First-principles data

DFT (PBEsol) gives B$_4$RuZn(110) (Pmm2) (film thickness 9.8 Å) a vacuum work function of 4.36 eV.
DFT-LDA predicts that a sheet of NbMoSe4 (Pmma) (3 layers) has a vacuum work function of 5.93 eV.
r2SCAN+rVV10 gives the (010) surface of HfZrH4 (C2/m) (7.0 Å film) a vacuum work function of 3.03 eV.
rev-vdW-DF2 predicts that a sheet of PtNiS2 (R3m) (2 layers) (remark: doubtful) has a vacuum work function of 5.41 eV.